Calculated properties

* monoclinic HfO2 (P2_1/c, monoclinic), F_i-Nb_Hf pair, charge -2, spin 1, about C1 symmetry, nucleus: Nb with 7 O at 2.07 to 2.33 Å, part of the defect and with the most spin: r2SCAN on HSE06 geometries (remark: transition-metal guests' couplings missed their lab check; the orbital term is left out, and may be large; in a test radical the isotropic part was over 25% off the all-electron value) anisotropic hyperfine constant b of ⁹³Nb (A∥ = a + 2b) 17.1 MHz